First-principles data

At the DFT-PBEsol level, Pd3NiSi4 (space group Pm) shows an electronic DOS in a window of about ±0.4 eV centered on the Fermi energy of 0.290 states/eV per atom.